1. ordered InSe0.75S0.25 (P63mc, #186), (S_Se + Se_S) defect complex, charge: 0: r2SCAN+rVV10 E_f (close antisite pair) -0.05 eV